First-principles data

We ran r²SCAN on Re at the Ga position in hexagonal gallium nitride (+2 charge state with 2 unpaired e⁻) and found that its distance of the rhenium atom from its nominal lattice position is 0.06 angstrom.